Simulation summary

tetragonal LaZrTi [P4/nmm] by r²SCAN => average volume of lanthanum atoms by Bader partitioning 31.0 Å^3, average volume of zirconium atoms by Bader partitioning 26.8 Å^3, average volume of titanium atoms by Bader partitioning 17.4 Å^3
monoclinic In₃GaBi [P2₁/m] by r2SCAN+rVV10 => plasma frequency 4.85 eV, rms Fermi velocity ⟨v_F²⟩^(1/2) 8.47 ×10⁵ m/s, ρ0 × λ 19.0 ×10⁻¹⁶ Ω m², lowest free-carrier plasma energy 4.46 eV, largest principal plasma frequency 5.29 eV, product of bulk resistivity and mean free path (ρ0λ) along the optimal axis 16.3 ×10⁻¹⁶ Ω m²